Simulation summary

Crystal  Space group  Case  Theory  Minimum Fe/Nb site-exchange energy [eV]
niobium iron antimonide  F-43m  elements: Fe and Nb  r²SCAN  4.01